Al(CH3CH(CH2)CH3)3Cl* → Al(CH3CH(CH2)CH3)3* + Cl* on the Al-terminated D0₂₃ ZrAl3(110) surface was studied in harmonic transition-state theory on rev-vdW-DF2 (remark: this method missed its lab check on barriers; a reactant or product has no intact minimum), where its log₁₀ of the forward rate constant kf (s⁻¹) at 200 °C equals 8.8, its log₁₀ of the forward rate constant kf (s⁻¹) at 300 °C equals 9.5 and its log₁₀ of the forward rate constant kf (s⁻¹) at 400 °C equals 10.1.
Al(CH3)2Cl* → Al(CH3)2* + Cl* on the Al-terminated RuAl(100) surface with 1.9 PF3/nm² preadsorbed (slab cell with a surface area of 1.07 nm²) was studied in harmonic transition-state theory on optB88-vdW//rev-vdW-DF2 (remark: the same calculation in rev-vdW-DF2 missed its lab check on clean surfaces' barriers; an adsorbed state may be short-lived; may be too fast, as any rise to the separated fragments isn't counted), where its log₁₀ of the forward rate constant kf (s⁻¹) at 200 °C equals 8.5, its log₁₀ of the forward rate constant kf (s⁻¹) at 300 °C equals 9.3 and its log₁₀ of the forward rate constant kf (s⁻¹) at 400 °C equals 9.9.
Within harmonic transition-state theory on optB88-vdW//rev-vdW-DF2, the surface reaction (CH3)3CNH2_ads → CH3C(CH2)(CH3)NH2_ads + H_ads on Ru(0001) with 5.9 × 10¹⁴ cm⁻² of preadsorbed CH3 (slab cell with a surface area of 1.02 nm²) (remark: the same calculation in rev-vdW-DF2 missed its lab check on clean surfaces' barriers; may be too fast, as any rise to the separated fragments isn't counted) is found to have a log₁₀ of the forward rate constant kf (s⁻¹) at 200 °C of 6.3, a log₁₀ of the forward rate constant kf (s⁻¹) at 300 °C of 7.4 and a log₁₀ of the forward rate constant kf (s⁻¹) at 400 °C of 8.2.
the reaction AlI2* → AlI* + I* on Al-terminated Ni2Al3(10-11) was studied in harmonic transition-state theory on optB88-vdW//rev-vdW-DF2 (remark: the same calculation in rev-vdW-DF2 missed its lab check on barriers), where its log₁₀ of the forward rate constant kf (s⁻¹) at 200 °C equals 10.5, its log₁₀ of the forward rate constant kf (s⁻¹) at 300 °C equals 10.8, its log₁₀ of the forward rate constant kf (s⁻¹) at 400 °C equals 11.0 and its lg(k_rev/s⁻¹) at 300 °C, site-normalised, unit coverages equals 6.3.
Within harmonic transition-state theory on rev-vdW-DF2, the reaction Co(CO)3(NO)* → Co(CO)3* + NO* on Co/Si-terminated CoSi(100) precovered with 5.1 CH3 per nm² (1.17 nm² cell) (remark: this method missed its lab check on clean surfaces' barriers; the surface itself rearranges; the layer rearranges into a higher form than its reference, and a lower one may exist; an adsorbed state may be short-lived; the barrier may be too high, as the path starts above the reactants' lowest state; the saddle has no imaginary mode on a rigid slab; may be too fast, as any rise to the separated fragments isn't counted; further bonds break past the saddle) is found to have a log₁₀ of the forward rate constant kf (s⁻¹) at 200 °C of 7.6, a log₁₀ of the forward rate constant kf (s⁻¹) at 300 °C of 8.4 and a log₁₀ of the forward rate constant kf (s⁻¹) at 400 °C of 8.9.
the reaction Rh(CH2CHCH2)(CO)2* → Rh(CO)2* + CH2CHCH2* on Si-terminated MnP-type RhSi(011) (axes b < a < c) precovered with 3.8 N(CH3)2 per nm² (slab cell with a surface area of 1.58 nm²) was studied in harmonic transition-state theory on r²SCAN+rVV10//rev-vdW-DF2 (remark: the same calculation in rev-vdW-DF2 missed its lab check on clean surfaces' barriers; the saddle is mainly another motion than the bond's breaking; may be too fast, as any rise to the separated fragments isn't counted), where its log₁₀ of the forward rate constant kf (s⁻¹) at 200 °C equals 6.0, its log₁₀ of the forward rate constant kf (s⁻¹) at 300 °C equals 7.5, its log₁₀ of the forward rate constant kf (s⁻¹) at 400 °C equals 8.5 and its common logarithm of the reaction probability per surface collision from the gas phase at 300 °C, layer blocking not included equals 0.0.
Within harmonic transition-state theory on rev-vdW-DF2, N2H4* + Br* → NH2NH* + HBr* on the Mo/N-terminated β-Mo2N(001) surface (remark: this method missed its lab check on barriers; a lower minimum lies just before the saddle; no saddle, and the path may rise further) is found to have a common logarithm of the rate constant of the forward reaction in s⁻¹ per site, at 200 °C and unit coverages of -4.0, a common logarithm of the rate constant of the forward reaction in s⁻¹ per site, at 300 °C and unit coverages of -0.9 and a common logarithm of the rate constant of the forward reaction in s⁻¹ per site, at 400 °C and unit coverages of 1.4.
Within harmonic transition-state theory on optB88-vdW//rev-vdW-DF2, OCCH2CC(O)O(a) → CH2CC(O)O(a) + CO(a) on the iridium (100) surface (remark: the same calculation in rev-vdW-DF2 missed its lab check on barriers) is found to have a log₁₀ of the forward rate constant kf (s⁻¹) at 200 °C of 6.3, a log₁₀ of the forward rate constant kf (s⁻¹) at 300 °C of 7.6, a log₁₀ of the forward rate constant kf (s⁻¹) at 400 °C of 8.5 and a lg(k_rev/s⁻¹) at 300 °C, site-normalised, unit coverages of -0.6.
the reaction cyclo[CH2CH2CHCHCHCHCHCH]* → cyclo[CH2CHCHCHCHCHCHCH]* + H* on Al/Cu-terminated η2-CuAl(001) (axes b < c < a) was studied in harmonic transition-state theory on optB88-vdW//rev-vdW-DF2 (remark: the same calculation in rev-vdW-DF2 missed its lab check on barriers), where its log₁₀ of the forward rate constant kf (s⁻¹) at 200 °C equals 1.1, its log₁₀ of the forward rate constant kf (s⁻¹) at 300 °C equals 3.2, its log₁₀ of the forward rate constant kf (s⁻¹) at 400 °C equals 4.7, its lg(k_rev/s⁻¹) at 300 °C, site-normalised, unit coverages equals 4.9 and its log10 γ at 300 °C, γ = reaction probability per gas-surface collision equals 0.0.
the reaction SiCl3CH3* → SiCl2CH3* + Cl* on Si-terminated Mo5Si3(110) was studied in harmonic transition-state theory on r²SCAN+rVV10//rev-vdW-DF2 (remark: the same calculation in rev-vdW-DF2 missed its lab check on barriers), where its log₁₀ of the forward rate constant kf (s⁻¹) at 200 °C equals 4.6, its log₁₀ of the forward rate constant kf (s⁻¹) at 300 °C equals 5.9, its log₁₀ of the forward rate constant kf (s⁻¹) at 400 °C equals 6.8, its lg(k_rev/s⁻¹) at 300 °C, site-normalised, unit coverages equals -4.7 and its log10 γ at 300 °C, γ = reaction probability per gas-surface collision equals -6.7.
the reaction Ni(CO)4* → Ni(CO)3* + CO* on Si-terminated NiSi2(111) precovered with 15.6 Si per nm² (1.15 nm² cell) was studied in harmonic transition-state theory on r²SCAN+rVV10//rev-vdW-DF2 (remark: the same calculation in rev-vdW-DF2 missed its lab check on clean surfaces' barriers), where its log₁₀ of the forward rate constant kf (s⁻¹) at 200 °C equals 4.8, its log₁₀ of the forward rate constant kf (s⁻¹) at 300 °C equals 6.0, its log₁₀ of the forward rate constant kf (s⁻¹) at 400 °C equals 6.8, its lg(k_rev/s⁻¹) at 300 °C, site-normalised, unit coverages equals 4.9 and its log10 γ at 300 °C, γ = reaction probability per gas-surface collision equals -7.3.
the reaction Rh(acac)(cod)* → Rh(CH3C(O)CHC(CH2)O)(cod)* + H* on Rh(111) precovered with 7.6 O per nm² (1.57 nm² cell, acac: acetylacetonate, cod: 1,5-cyclooctadiene) was studied in harmonic transition-state theory on r²SCAN+rVV10//rev-vdW-DF2 (remark: the same calculation in rev-vdW-DF2 missed its lab check on clean surfaces' barriers; the layer rearranges into a higher form than its reference, and a lower one may exist; the layer has a lower arrangement that the search missed; the search may have missed a lower arrangement of the layer; the slab's lower magnetic state isn't used; may be too fast, as any rise to the separated fragments isn't counted), where its log₁₀ of the forward rate constant kf (s⁻¹) at 200 °C equals 7.2, its log₁₀ of the forward rate constant kf (s⁻¹) at 300 °C equals 7.9 and its log₁₀ of the forward rate constant kf (s⁻¹) at 400 °C equals 8.5.
the surface reaction CH3N(CH3)CHCH_ads → CH3N(CH2)CHCH_ads + H_ads on CoSi2(110), Co/Si termination was studied in harmonic transition-state theory on RPBE//rev-vdW-DF2, where its log₁₀ of the forward rate constant kf (s⁻¹) at 200 °C equals 1.2, its log₁₀ of the forward rate constant kf (s⁻¹) at 300 °C equals 3.1, its log₁₀ of the forward rate constant kf (s⁻¹) at 400 °C equals 4.5 and its lg(k_rev/s⁻¹) at 300 °C, site-normalised, unit coverages equals 9.9.
Within harmonic transition-state theory on r²SCAN+rVV10//rev-vdW-DF2, the CH3CH2CH2N(CH3)CH3* → CH3CHCH2N(CH3)CH3* + H* step on a θ-CuAl2(101) slab with mixed Al/Cu termination (remark: the same calculation in rev-vdW-DF2 missed its lab check on barriers) is found to have a log₁₀ of the forward rate constant kf (s⁻¹) at 200 °C of -1.7, a log₁₀ of the forward rate constant kf (s⁻¹) at 300 °C of 0.7, a log₁₀ of the forward rate constant kf (s⁻¹) at 400 °C of 2.5, a lg(k_rev/s⁻¹) at 300 °C, site-normalised, unit coverages of 3.8 and a log10 γ at 300 °C, γ = reaction probability per gas-surface collision of -5.5.
the reaction Hf(CH3O)(MeCp)(CH3)* → Hf(MeCp)(CH3)* + CH3O* on Hf/N-terminated HfN(100) was studied in harmonic transition-state theory on rev-vdW-DF2 (remark: this method missed its lab check on barriers), where its log₁₀ of the forward rate constant kf (s⁻¹) at 200 °C equals 0.4, its log₁₀ of the forward rate constant kf (s⁻¹) at 300 °C equals 2.5, its log₁₀ of the forward rate constant kf (s⁻¹) at 400 °C equals 4.1 and its lg(k_rev/s⁻¹) at 300 °C, site-normalised, unit coverages equals 5.3.
Within harmonic transition-state theory on rev-vdW-DF2, the bond scission of adsorbed SiHBr that gives SiH* and Br* on molybdenum (321) (remark: this method missed its lab check on barriers; no saddle, as the path falls straight to the products) is found to have a log₁₀ of the forward rate constant kf (s⁻¹) at 200 °C of 10.8 and a lg(k_rev/s⁻¹) at 300 °C, site-normalised, unit coverages of 0.6.
CH3CH(CH3)O* dissociation to CH3CHCH3* and O* on C54-phase TiSi2(131) with mixed Si/Ti termination (indexed with a < b < c) was studied in harmonic transition-state theory on optB88-vdW//rev-vdW-DF2 (remark: the same calculation in rev-vdW-DF2 missed its lab check on barriers), where its log₁₀ of the forward rate constant kf (s⁻¹) at 200 °C equals 3.0, its log₁₀ of the forward rate constant kf (s⁻¹) at 300 °C equals 4.8, its log₁₀ of the forward rate constant kf (s⁻¹) at 400 °C equals 6.0 and its lg(k_rev/s⁻¹) at 300 °C, site-normalised, unit coverages equals -2.5.
Co(CH2CCH2)(CO)3(a) → Co(CH2CCH2)(CO)2(a) + CO(a) on the cobalt (0001) surface was studied in harmonic transition-state theory on optB88-vdW//rev-vdW-DF2 (remark: the same calculation in rev-vdW-DF2 missed its lab check on barriers; a ligand is bound by another atom than usual), where its log₁₀ of the forward rate constant kf (s⁻¹) at 200 °C equals 11.9, its log₁₀ of the forward rate constant kf (s⁻¹) at 300 °C equals 12.1 and its log₁₀ of the forward rate constant kf (s⁻¹) at 400 °C equals 12.3.
Cl loss from MoCl4* to give MoCl3* and Cl* on the Si-terminated (112) facet of tetragonal-phase MoSi2 already carrying 7.3 H adatoms per nm² (slab cell with a surface area of 1.24 nm²) was studied in harmonic transition-state theory on optB88-vdW//rev-vdW-DF2 (remark: the same calculation in rev-vdW-DF2 missed its lab check on clean surfaces' barriers; the layer rearranges into a higher form than its reference, and a lower one may exist; may be too fast, as any rise to the separated fragments isn't counted), where its log₁₀ of the forward rate constant kf (s⁻¹) at 200 °C equals 11.4, its log₁₀ of the forward rate constant kf (s⁻¹) at 300 °C equals 11.7, its log₁₀ of the forward rate constant kf (s⁻¹) at 400 °C equals 11.9 and its common logarithm of the reaction probability per surface collision from the gas phase at 300 °C, layer blocking not included equals 0.0.
Within harmonic transition-state theory on RPBE//rev-vdW-DF2, the SiBr3N(CH3)2* → SiBr2N(CH3)2* + Br* elementary reaction on Si-terminated ZrSi2 ((021) facet, axes c < a < b) (remark: the reactant is unbound in this method, so this means little) is found to have a log₁₀ of the forward rate constant kf (s⁻¹) at 200 °C of 6.7, a log₁₀ of the forward rate constant kf (s⁻¹) at 300 °C of 7.7 and a log₁₀ of the forward rate constant kf (s⁻¹) at 400 °C of 8.4.
Within harmonic transition-state theory on RPBE//rev-vdW-DF2, the reaction Ni(Me-amd)2* → Ni(Me-amd)* + Me-amd* on Al/Ni-terminated NiAl(110) precovered with 12.2 Al per nm² (1.64 nm² cell, Me-amd: N,N'-dimethylacetamidinate) (remark: the surface itself rearranges; an adsorbed state may be short-lived; the barrier may be far too high, as the top wasn't joined to the reactant; no saddle, as the path falls straight to the products; may be too fast, as any rise to the separated fragments isn't counted; further bonds break past the saddle) is found to have a log₁₀ of the forward rate constant kf (s⁻¹) at 200 °C of -2.0, a log₁₀ of the forward rate constant kf (s⁻¹) at 300 °C of 0.2 and a log₁₀ of the forward rate constant kf (s⁻¹) at 400 °C of 1.7.
the reaction TiI4* → TiI3* + I* on Al-terminated γ-TiAl(110) precovered with 8.8 CH3 per nm² (slab cell with a surface area of 1.37 nm²) was studied in harmonic transition-state theory on RPBE//rev-vdW-DF2 (remark: the surface itself rearranges; may include the slab's own magnetism; the layer rearranges into a lower form than its reference; the layer has a lower arrangement that the search missed; counts from the reactant's rearranged layer; the search may have missed a lower arrangement of the layer; may include a further rebuilding of the surface; the layer is metastable; may be too fast, as any rise to the separated fragments isn't counted; DFT didn't follow the whole path; the reactant is unbound in this method, so this means little), where its log₁₀ of the forward rate constant kf (s⁻¹) at 200 °C equals 4.8, its log₁₀ of the forward rate constant kf (s⁻¹) at 300 °C equals 6.1 and its log₁₀ of the forward rate constant kf (s⁻¹) at 400 °C equals 7.0.
Within harmonic transition-state theory on RPBE//rev-vdW-DF2, the reaction AlH(CH3)2* → Al(CH3)2* + H* on Al/Sc-terminated Al3Sc(111) precovered with 2.5 (MeCp) per nm² (slab cell with a surface area of 2.03 nm²) (remark: the surface itself rearranges; the layer rearranges into a higher form than its reference, and a lower one may exist; may include a further rebuilding of the surface) is found to have a log₁₀ of the forward rate constant kf (s⁻¹) at 200 °C of 11.9, a log₁₀ of the forward rate constant kf (s⁻¹) at 300 °C of 12.0, a log₁₀ of the forward rate constant kf (s⁻¹) at 400 °C of 12.2, a lg(k_rev/s⁻¹) at 300 °C, site-normalised, unit coverages of 10.7 and a common logarithm of the reaction probability per surface collision from the gas phase at 300 °C, layer blocking not included of -7.3.
Within harmonic transition-state theory on RPBE//rev-vdW-DF2, Si2Cl6* → SiCl2SiCl3* + Cl* on the Si-terminated Mo3Si(110) surface with 3.0 CO/nm² preadsorbed (slab cell with a surface area of 1.35 nm²) (remark: DFT didn't follow the whole path; may be too fast, as any rise to the separated fragments isn't counted; the reactant is unbound in this method, so this means little) is found to have a log₁₀ of the forward rate constant kf (s⁻¹) at 200 °C of 3.7, a log₁₀ of the forward rate constant kf (s⁻¹) at 300 °C of 5.1 and a log₁₀ of the forward rate constant kf (s⁻¹) at 400 °C of 6.0.